Ti₂MoGe₂ (space group P4/mbm) by PET-OMAD-S (machine-learned potential) → frequency of the lowest Γ-point optical mode (negative values denote imaginary frequencies) 123.3 cm-1
Cu₄Cd₃GeBi₄ (space group P4̄3m) by PET-OMAD-S (machine-learned potential) → frequency of the lowest Γ-point optical mode (negative values denote imaginary frequencies) 44.87 cm-1
Nb₈Al (space group I4/mmm) by PET-OMAD-S (machine-learned potential) → frequency of the lowest Γ-point optical mode (negative values denote imaginary frequencies) 83.07 cm-1
IrNi₄ (space group Immm) by PET-OMat-S (machine-learned potential) → frequency of the lowest Γ-point optical mode (negative values denote imaginary frequencies) 101.3 cm-1
MoRu2Zn (space group Fm-3m) by AM05 → frequency of the lowest Γ-point optical mode (negative values denote imaginary frequencies) 145.8 cm-1
TiPt₂Al (space group P4/mmm) by optB88-vdW → frequency of the lowest Γ-point optical mode (negative values denote imaginary frequencies) 74.09 cm-1
HgZnSSe (space group R3m), +3% biaxial strain in the (0001) plane, other dimensions held by Stillinger-Weber (force field) → frequency of the lowest Γ-point optical mode (negative values denote imaginary frequencies) 74.59 cm-1
BaCaPb (space group P4/nmm) by HISS → frequency of the lowest Γ-point optical mode (negative values denote imaginary frequencies) 48.23 cm-1
FeNi₂Ag (space group P4/mmm) by GGA-PBEsol → frequency of the lowest Γ-point optical mode (negative values denote imaginary frequencies) 111.6 cm-1
K₄PtP₂ (space group R3̄m) by PET-OMat-S (machine-learned potential) → frequency of the lowest Γ-point optical mode (negative values denote imaginary frequencies) 58.13 cm-1
magnesium silicide (Mg₂Si) (space group Fm3̄m), +2.4% uniaxial strain along [111] by optB88-vdW → frequency of the lowest Γ-point optical mode (negative values denote imaginary frequencies) 246.1 cm-1
Na₂MgI₄ (space group Cmmm) by PET-OMAD-S+D3(BJ) (machine-learned potential) → frequency of the lowest Γ-point optical mode (negative values denote imaginary frequencies) 39.27 cm-1
Ba₂ScN₄ (space group I4/mmm) by SevenNet-l3i5 (machine-learned potential) → frequency of the lowest Γ-point optical mode (negative values denote imaginary frequencies) 68.91 cm-1
LiAgAl₂Se₄ (space group I4̄2m) by BLYP → frequency of the lowest Γ-point optical mode (negative values denote imaginary frequencies) 57.79 cm-1
Pb5SiC4 (space group Cm) by PET-MAD-S 1.6 (machine-learned potential) → frequency of the lowest Γ-point optical mode (negative values denote imaginary frequencies) 16.73 cm-1
Sr₄Ni₃Sb (space group Pmm2) by GGA-PBEsol → frequency of the lowest Γ-point optical mode (negative values denote imaginary frequencies) 37.52 cm-1
Fe₇Ni₃ (space group C2/m) by MACE-MPA-0 (machine-learned potential) → frequency of the lowest Γ-point optical mode (negative values denote imaginary frequencies) 93.92 cm-1
Hg₄SSeTe₂ (space group C2/m) by PET-OMat-S (machine-learned potential) → frequency of the lowest Γ-point optical mode (negative values denote imaginary frequencies) -87.29 cm-1
Au₄AgSn (space group Cmmm) by GGA-PBEsol → frequency of the lowest Γ-point optical mode (negative values denote imaginary frequencies) -31.06 cm-1
Al2B2P3As (space group P3m1) by HSE → frequency of the lowest Γ-point optical mode (negative values denote imaginary frequencies) 67.39 cm-1
Ti₂Ni₄SnGa (space group P4/mmm) by GGA-PBEsol → frequency of the lowest Γ-point optical mode (negative values denote imaginary frequencies) 93.60 cm-1
Rb₂HCl (space group P4/mmm) by GGA-PBEsol → frequency of the lowest Γ-point optical mode (negative values denote imaginary frequencies) 37.37 cm-1, direction-averaged optical dielectric constant 2.611, directionally averaged long-wavelength refractive index 1.616, birefringence (ne − no) -0.004
C₆H₆N₂OSe₂ (space group P2₁) by rVV10 → frequency of the lowest Γ-point optical mode (negative values denote imaginary frequencies) 37.97 cm-1
KrF₃ (space group P2₁/c), at 1 GPa by PET-MAD-S 1.6+D3(BJ) (machine-learned potential) → frequency of the lowest Γ-point optical mode (negative values denote imaginary frequencies) 30.55 cm-1